DFT results

Crystal & Space group & Functional & Result \\
\hline
Tl₃Nd₂PmSe₆ & C2/m & r2SCAN+rVV10 & electron occupation of the 6s subshell per thallium atom 1.9; band center ε_6s − E_VBM of occupied Tl states -4.83 eV; electron occupation of the 6p subshell per thallium atom 0.9; electron occupation of the 5d subshell per neodymium atom 1.8; electron occupation of the 5d subshell per promethium atom 1.8; electron occupation of the 4p subshell per selenium atom 4.6 \\
NbV₂Sn & P4/mmm & r²SCAN & electron occupation of the 4d subshell per niobium atom 4.4; E_F-referenced center of mass of the occupied Nb 4d partial DOS -2.27 eV; electron occupation of the 3d subshell per vanadium atom 3.9; E_F-referenced center of mass of the occupied V 3d partial DOS -1.85 eV; electron occupation of the 5s subshell per tin atom 1.4; E_F-referenced center of mass of the occupied Sn 5s partial DOS -8.33 eV \\
Fe₂HfSb & Fm3̄m & r²SCAN & electron occupation of the 3d subshell per iron atom 7.0; E_F-referenced center of mass of the occupied Fe 3d partial DOS -1.87 eV; electron occupation of the 5d subshell per hafnium atom 3.4; E_F-referenced center of mass of the occupied Hf 5d partial DOS -2.87 eV; electron occupation of the 5s subshell per antimony atom 1.4; E_F-referenced center of mass of the occupied Sb 5s partial DOS -11.34 eV \\
Hf₅Mn₄Co & P4/mmm & r²SCAN & electron occupation of the 5d subshell per hafnium atom 3.2; E_F-referenced center of mass of the occupied Hf 5d partial DOS -2.11 eV; electron occupation of the 3d subshell per manganese atom 5.8; E_F-referenced center of mass of the occupied Mn 3d partial DOS -1.88 eV; electron occupation of the 3d subshell per cobalt atom 7.8; E_F-referenced center of mass of the occupied Co 3d partial DOS -2.20 eV \\
zinc indium telluride & I4̄2m & r2SCAN+rVV10 & electron occupation of the 3d subshell per zinc atom 10; band center ε_3d − E_VBM of occupied Zn states -6.82 eV; electron occupation of the 5s subshell per indium atom 1.1; band center ε_5s − E_VBM of occupied In states -5.97 eV; electron occupation of the 5p subshell per indium atom 1.7; electron occupation of the 5s subshell per tellurium atom 1.8 \\
ScTi₂Cu₄ & I4/mmm & r²SCAN & electron occupation of the 3d subshell per scandium atom 2.1; E_F-referenced center of mass of the occupied Sc 3d partial DOS -2.13 eV; electron occupation of the 3d subshell per titanium atom 3.0; E_F-referenced center of mass of the occupied Ti 3d partial DOS -1.39 eV; electron occupation of the 3d subshell per copper atom 9.7; E_F-referenced center of mass of the occupied Cu 3d partial DOS -3.36 eV \\
CuCoPdO₄ & Imma & r2SCAN+U & electron occupation of the 3d subshell per copper atom 9.7; band center ε_3d − E_VBM of occupied Cu states -1.25 eV; electron occupation of the 3d subshell per cobalt atom 7.2; band center ε_3d − E_VBM of occupied Co states -2.70 eV; electron occupation of the 4d subshell per palladium atom 8.0; band center ε_4d − E_VBM of occupied Pd states -4.21 eV \\
CaLaFe₂Ge₄ & P1 & r²SCAN & electron occupation of the 4s subshell per germanium atom 1.5; E_F-referenced center of mass of the occupied Ge 4s partial DOS -8.84 eV; electron occupation of the 4p subshell per germanium atom 3.1; E_F-referenced center of mass of the occupied Ge 4p partial DOS -3.00 eV \\